Calculations on aqueous-phase [Ga(C3H7NO2)(OH)(H2O)4]2+ (octahedral, singlet, ligand bound by 1 carboxyl O, protonated at amine N; ligand, in any protonation state: β-alaninate) with B3LYP-D4/C-PCM with no outer waters yield a bond length r(O-H) at the H bearing the most positive charge of 0.973 Å, a ZPE of 595.4 kJ mol⁻¹ and a CN(Ga) of 6. Calculations on L12 Ir3Zr with PBEsol + Boltzmann transport (remark: the same calculation in r2SCAN missed its lab check) yield an electron mean free path at 295 K, ρλ/ρ_ph of 8.03 nm and a current-weighted electron MFP at 295 K of 10.6 nm. With r2SCAN, we obtain for Mg at the coincidence interface of Cu(111) with O-terminated α-quartz SiO2(0001) (one solute atom per 0.66 nm², matched at 4:1 surface cells, rotated by 0°, SiO2 strained by 2.8% and 2.8%) (remark: this method missed its lab check; an idealized interface, with no sites tried inside the SiO2; the conductor would break within itself first; the bare oxygen-rich face may have a lower form) a Rice-Wang strengthening energy per solute atom (positive = strengthening, negative = embrittling), solute remaining on the Cu surface of 2.16 eV and a W_sep(segregated) − W_sep(clean), solute on the Cu free surface of 0.52 J/m^2. With optB86b-vdW on r²SCAN geometries, we obtain for a Co substitutional on Ti in TiAl3 (titanium trialuminide) in I4/mmm (remark: not checked against measurements) a defect formation energy of dissolved Co, chemical potentials fixed by bulk Co and bulk Ti of 1.32 eV. Calculations on SnAgLi2 in Fm-3m (r2SCAN-optimized geometry) with r²SCAN + SOC (remark: the lattice has imaginary phonons at 295 K in one or more functionals) yield a v_F (Fermi-surface average) of 10.8 ×10⁵ m/s. With HSE06-D3(BJ)//r²SCAN+rVV10, we obtain for the reaction [C5H7O2]* + MoCl5 → Cl* + [C5H7O2]MoCl4 at a full inhibitor layer of acetylacetone (enol) (bound by Hacac + NH2* → C5H7O2* + NH3; 3.4 per nm²), less one molecule per cell, on amorphous Si3N4 with 4.3 NH2 and 4.3 NH per 100 Å² of surface (simulation cell cross-section 1.16 nm²) (remark: not checked against measurements; its edge-sharing tetrahedra may be unusually reactive; one patch of a glass that a learned potential made; the slab has a lower form) a transition-state energy relative to the separated reactants of 2.02 eV, a ΔE‡ (from the adsorbed state) of 3.43 eV, a ΔE, separated reactants → adsorbed products of -0.28 eV and a reaction energy from the separated reactants to the separated products of -0.56 eV. With r²SCAN on r²SCAN+rVV10 geometries, we obtain for a Mg atom (bonded to 2 C, and to 4 Mo of the surface) of intact adsorbed MgCp2 on Mo(110) (clean surface) (adsorption density 0.89 nm⁻²) (remark: partly dissociated, with a bond stretched by over 18%) a Bader atomic charge q(Mg) in the electronic ground state of 1.52 e, a Q_Bader of Mg (final state, incl. core-hole charge) of 1.15 e and a change in adsorbate Bader electron population from the ground state to the core-hole state (overestimates electron transfer) of 1.36. Calculations on the reaction Ti(N(CH3)2)2(Cp)* → Ti(N(CH3)2)(Cp)* + N(CH3)2* on Si-terminated C49-TiSi2(021) (axes a < c < b) with rev-vdW-DF2 (remark: this method missed its lab check; the saddle has no imaginary mode on a rigid slab) yield an activation barrier relative to the adsorbed reactant of 0.16 eV.